Calculated properties

PBE gives Ta2ReMoS8 (Pmm2) (remark: doubtful: it includes the strain energy of another functional's geometry) a ΔHf of -0.8 eV/atom.
MACE-MPA-0 (machine-learned potential) predicts that orthorhombic Pb5S4Se (Immm) has a ΔHf of -0.5 eV/atom.
PET-OMAD-S (machine-learned potential) predicts that trigonal AlBN2 (P3m1) has a ΔHf of -1.1 eV/atom.
PBE predicts that monoclinic W4S3Se5 (Cm) (ordered Cm structure with 45% unlike-atom pairs) (remark: doubtful: it includes the strain energy of another functional's geometry) has a ΔHf of -0.7 eV/atom.
PBEsol predicts that tetragonal HfZrGe2O8 (I-4) has a ΔHf of -2.7 eV/atom.
PBEsol predicts that tetragonal Sc2BiO4I (P4/mmm) has a ΔHf of -2.4 eV/atom.
PBEsol predicts that rhombohedral Co4GeSi (R-3m) has a ΔHf of -0.1 eV/atom.
PBE predicts that orthorhombic Ru-Fe-Pt compound RuFe5Pt2 (Cmmm) has a ΔHf of 0.0 eV/atom.
PET-OMAD-S+D3(BJ) (machine-learned potential) gives monoclinic scandium indium aluminum nitride (ScIn4Al3N8) (Pm) a ΔHf of -0.8 eV/atom.
PBEsol predicts that cubic lithium gold germanide (Li2AuGe) (F-43m) has a ΔHf of -0.5 eV/atom.
PW91 gives cubic strontium tin titanium oxide (Sr2SnTiO6) (Fm-3m) (remark: doubtful: it includes the strain energy of another functional's geometry) a ΔHf of -2.7 eV/atom.
r2SCAN+rVV10 gives cubic aluminum scandium oxide (AlScO3) (Pm-3m) a ΔHf of -3.3 eV/atom.
PBE+D3(BJ) predicts that monoclinic vanadium platinum telluride (VPtTe4) (C2/m) has a ΔHf of -0.3 eV/atom.
PET-OMat-S (machine-learned potential) predicts that hexagonal V2SeTe (P-6m2) (remark: not the ground state) has a ΔHf of -0.3 eV/atom.
AM05 predicts that tetragonal lithium antimonide (Li3Sb) (P4/mmm) has a ΔHf of -0.4 eV/atom.
revTPSS predicts that LaYSb2 (P4/mmm) has a ΔHf of -1.2 eV/atom.